1. Pd2Au3CuSbSi3 [Pm]: GGA-PBEsol energy of formation -0.1 eV/atom
2. titanium aluminide [No. 187]: PET-OMat-S (machine-learned potential) energy of formation -0.3 eV/atom; vs experiment: TiAl (γ, P4/mmm): formation enthalpy -75.32 kJ/mol (300 K)